Simulation summary

orthorhombic Au2Sn2Te3 in Cmce, No. 64 | PBEsol | volume: 27.2 Å^3/atom